compound & functional & remark & result \\
\hline
cubic CuI (100)/cubic CdSe (100), lattice match 3 & r2SCAN+rVV10 with HSE06 band edges & not checked against measurements & ΔE$_v$ (CuI relative to CdSe) 1.04 eV; ΔE$_c$ (CuI relative to CdSe) 2.21 eV \\
Pd (111)/polar orthorhombic hafnia-type ZrO$_2$ (210) stack & r2SCAN+rVV10 & - & interfacial distance 1.91 angstrom \\
ZnCN$_2$ (100)/Si$_3$Ge (210) [diamond structure (310)] & r2SCAN+rVV10 with HSE06 band edges & - & ΔE$_v$ (ZnCN$_2$ relative to Si$_3$Ge) -2.23 eV; ΔE$_c$ (ZnCN$_2$ relative to Si$_3$Ge) 1.87 eV \\
Ta$_{0.6}$Y$_{0.4}$O$_{2.1}$/4H-SiC gate stack & r2SCAN with hybrid band edges & a learned potential made the glass; this method failed a lab check: barrier for electrons & ΔE$_c$ (Ta$_{0.6}$Y$_{0.4}$O$_{2.1}$ relative to 4H-SiC) 0.068 eV \\
BeAl$_2$O$_4$ (010) with a BaS (100) overlayer & r2SCAN+rVV10 & - & work of separation per unit area 1.28 J/m²; minimum distance across the interface d$_{min}$ 2.26 angstrom; interface dipole -1.11 eV \\
VIr on AlN(000-1) & r2SCAN meta-GGA & - & interface energy 2.10 J/m² \\
vertical ZrSe$_2$/SnS$_2$ heterostructure of monolayers & r2SCAN+rVV10 with HSE06 band edges & this method failed a lab check: barrier for holes & ΔE$_v$ (SnS$_2$ relative to ZrSe$_2$) -1.379 eV \\
TiSe$_2$ (0001) contact on CaTe (100) & r2SCAN+rVV10 with HSE06 band edges & this method failed a lab check: a barrier's change between two metals on one substrate & Schottky barrier height for electrons 2.08 eV; Schottky barrier height for holes -0.05 eV \\
Ag$_2$O (110)/Nb$_2$O$_5$ (001) & r2SCAN+rVV10 with HSE06 band edges & - & ΔE$_v$ (Ag$_2$O relative to Nb$_2$O$_5$) 1.60 eV; ΔE$_c$ (Ag$_2$O relative to Nb$_2$O$_5$) -1.48 eV \\
HfSe$_2$ (0001)/CaMg$_2$Bi$_2$ (0001) & r2SCAN+rVV10 with HSE06 band edges & - & ΔE$_v$ (HfSe$_2$ relative to CaMg$_2$Bi$_2$) -0.95 eV; ΔE$_c$ (HfSe$_2$ relative to CaMg$_2$Bi$_2$) -0.52 eV \\
Y5Ge3 on Si(111) & r2SCAN meta-GGA & - & interface energy 0.16 J/m² \\
BAs (110) with a HgCdO$_2$ (100) overlayer & r2SCAN+rVV10 & - & work of separation per unit area 1.83 J/m²; minimum distance across the interface d$_{min}$ 1.34 angstrom; interface dipole 0.06 eV \\